First-principles data

DFT (r2SCAN) predicts that Mo as a dilute alloying solute in Ti4CN3 in R-3m, No. 166 has a heat of solution of Mo of 0.34 eV, a heat of solution of Mo at saturation of 0.74 eV and a change of volume by one atom of Mo of 0.8 Å³.
DFT (r2SCAN) predicts that Mo as a dilute alloying solute in theta-TaN has a heat of solution of Mo of 0.00 eV, a heat of solution of Mo at saturation of 0.01 eV and a change of volume by one atom of Mo of -1.6 Å³.